Computed values

compound & symmetry & system & method & remark & result \\
\hline
SnGaAg$_{14}$ & Amm2 & neutral vacant silver site (Vac$_{\mathrm{Ag}}$) (site 4 of 7), 32 atoms per supercell & r2SCAN & - & DOS near E$_F$ (about ±0.4 eV) 0.281 states/eV per atom \\
Pd$_3$CoLa$_2$Ge$_4$ & P4mm & yttrium substitutional on lanthanum (Y$_{\mathrm{La}}$) (18-fold site), 1 of 8 replaced & HSE06 & - & DOS near E$_F$ (about ±0.4 eV) 0.468 states/eV per atom \\
Mg2Ni10As3P & C2 & - & PBEsol & - & DOS near E$_F$ (about ±0.4 eV) 0.608 states/eV per atom; frequency of the highest optical mode at Γ in the computed cell 418.2 cm-1; enthalpy of mixing ΔH$_{mix}$ from the Immm end members MgNi$_5$P$_2$ and MgNi$_5$As$_2$ 3.024 meV atom⁻¹ \\
Al$_4$CuNi$_2$Pt & P4mm & zinc substitutional on aluminum (Zn$_{\mathrm{Al}}$) (next to 6 Al and 8 Ni), 1 of 16 replaced & optB86b-vdW & - & DOS near E$_F$ (about ±0.4 eV) 0.359 states/eV per atom \\
MoNbTa$_2$S$_8$ & Pmm2 & bromine substitutional on sulfur (Br$_{\mathrm{S}}$) (next to 2 Mo and 1 Ta), 1 of 16 replaced & rVV10 & - & DOS near E$_F$ (about ±0.4 eV) 0.493 states/eV per atom \\
In$_3$Ti$_5$ & P6$_3$/mcm & - & rMS-RPBEl & - & DOS near E$_F$ (about ±0.4 eV) 1.121 states/eV per atom \\
Bi$_6$CaSr & P4/mmm & - & HISS & doubtful & DOS near E$_F$ (about ±0.4 eV) 0.467 states/eV per atom \\
Mo$_3$TaGe$_7$Si & Pm & manganese substitutional on molybdenum (Mn$_{\mathrm{Mo}}$) (next to 9 Ge), 1 of 6 replaced & PBEsol & - & DOS near E$_F$ (about ±0.4 eV) 0.251 states/eV per atom \\
PbRu$_{17}$B$_{18}$ & R3m & - & LDA & - & DOS near E$_F$ (about ±0.4 eV) 0.338 states/eV per atom \\
Ti4SiN3 & P63/mmc & - & PBEsol & - & DOS near E$_F$ (about ±0.4 eV) 0.462 states/eV per atom \\
Cu$_4$LaP$_3$ & P4/mmm & neutral vacant copper site (Vac$_{\mathrm{Cu}}$), 32 atoms per supercell & HISS & - & DOS near E$_F$ (about ±0.4 eV) 0.283 states/eV per atom \\
Ni$_2$HfSi$_2$ & I4/mmm & copper substitutional on silicon (Cu$_{\mathrm{Si}}$), 1 of 10 replaced & r²SCAN+rVV10 & - & DOS near E$_F$ (about ±0.4 eV) 0.584 states/eV per atom \\
L12 Ni3Ge & Pm-3m & Mo substituting for Ge, 1 in 8 & PBEsol & - & DOS near E$_F$ (about ±0.4 eV) 0.626 states/eV per atom \\
Sn$_2$In$_3$CoCa$_3$ & P$\bar{6}$2m & cadmium substitutional on tin (Cd$_{\mathrm{Sn}}$), 1 of 6 replaced & vdW-DF-cx & - & DOS near E$_F$ (about ±0.4 eV) 0.592 states/eV per atom \\
In$_2$Y$_6$N & Fm$\bar{3}$m & - & HSE06 & doubtful & DOS near E$_F$ (about ±0.4 eV) 0.650 states/eV per atom \\
PtRh & P4/nmm & neutral vacant platinum site (Vac$_{\mathrm{Pt}}$), 32 atoms per supercell & r²SCAN+SOC & - & DOS near E$_F$ (about ±0.4 eV) 1.399 states/eV per atom \\
PtRu & C2/m & zinc substitutional on platinum (Zn$_{\mathrm{Pt}}$), 1 of 18 replaced & PBEsol & - & DOS near E$_F$ (about ±0.4 eV) 0.974 states/eV per atom \\
GaIn$_8$Ca$_2$ & P4/mmm & neutral carbon interstitial defect (C$_{\mathrm{i}}$), 33 atoms per supercell & PBEsol & doubtful: it relaxed to a cell whose proportions differ from the given one's by over 8% & DOS near E$_F$ (about ±0.4 eV) 0.439 states/eV per atom \\
Al$_2$Ni$_2$RhIrTi$_2$ & P$\bar{4}$m2 & niobium substitutional on titanium (Nb$_{\mathrm{Ti}}$), 1 of 8 replaced & r²SCAN+SOC & - & DOS near E$_F$ (about ±0.4 eV) 0.776 states/eV per atom \\
CuY$_3$Mg$_3$Si$_2$ & P$\bar{6}$2m & - & r2SCAN & - & DOS near E$_F$ (about ±0.4 eV) 0.328 states/eV per atom \\
Ag$_2$CaSr$_2$ & P4/mbm & neutral silver-on-calcium antisite defect (Ag$_{\mathrm{Ca}}$), 30 atoms per supercell & r²SCAN+D4 & - & DOS near E$_F$ (about ±0.4 eV) 0.627 states/eV per atom \\
6R-TaSe2 & R3m & Au substituting for Ta (site 1 of 2), 1 in 8 & r²SCAN+D3(BJ) & - & DOS near E$_F$ (about ±0.4 eV) 0.511 states/eV per atom \\
CaLa$_2$CSn & P2/m & - & r²SCAN+SOC & - & DOS near E$_F$ (about ±0.4 eV) 0.281 states/eV per atom \\
Ga$_3$Zn$_8$Sr$_3$ & P$\bar{1}$ & neutral vacant zinc site (Vac$_{\mathrm{Zn}}$) (6-fold site), 28 atoms per supercell & PBEsol & - & DOS near E$_F$ (about ±0.4 eV) 0.436 states/eV per atom \\
W$_2$NbCN$_2$ & Amm2 & oxygen substitutional on nitrogen (O$_{\mathrm{N}}$) (next to 2 Nb and 4 W), with 25% oxygen & LAK & - & DOS near E$_F$ (about ±0.4 eV) 0.367 states/eV per atom \\
NbO (niobium(II) oxide) & Pm$\bar{3}$m & gadolinium substitutional on niobium (Gd$_{\mathrm{Nb}}$), 1 of 12 replaced & HSE06 & - & DOS near E$_F$ (about ±0.4 eV) 0.205 states/eV per atom; spin polarization ratio near the Fermi energy 1.74 %; M$_{tot}$ per cell 7.093 Bohr magnetons; largest atomic spin magnetic moment 6.865 Bohr magnetons \\
L12-ordered PtFe$_3$ & - & nickel substitutional on iron (Ni$_{\mathrm{Fe}}$), 1 of 24 replaced & HSE06 & doubtful: the cells may differ in a second way, such as a distortion that only some of them made, so their differences needn't come from the stated change & DOS near E$_F$ (about ±0.4 eV) 0.352 states/eV per atom; spin polarization ratio near the Fermi energy -49.79 %; largest atomic spin magnetic moment 3.463 Bohr magnetons \\
NiCo & Pmmn & neutral vacant cobalt site (Vac$_{\mathrm{Co}}$) (next to 4 Co and 8 Ni), 24 atoms per supercell & r2SCAN & - & DOS near E$_F$ (about ±0.4 eV) 0.890 states/eV per atom; spin polarization ratio near the Fermi energy -69.43 %; M$_{tot}$ per cell 28.36 Bohr magnetons; largest atomic spin magnetic moment 1.956 Bohr magnetons \\
La5CSe4 & I4 & neutral H interstitial, 40-atom cell & PBEsol & - & DOS near E$_F$ (about ±0.4 eV) 0.467 states/eV per atom \\
In$_2$NiY$_6$ & P$\bar{6}$2m & - & r²SCAN+SOC & - & DOS near E$_F$ (about ±0.4 eV) 1.223 states/eV per atom \\
In$_3$Y$_{10}$Te$_3$ & P$\bar{6}$2m & - & PBEsol & - & DOS near E$_F$ (about ±0.4 eV) 0.811 states/eV per atom \\
omega-titanium & - & tungsten substitutional (W$_{\mathrm{Ti}}$) (11-fold site), 1 of 48 replaced & r2SCAN & - & DOS near E$_F$ (about ±0.4 eV) 1.071 states/eV per atom \\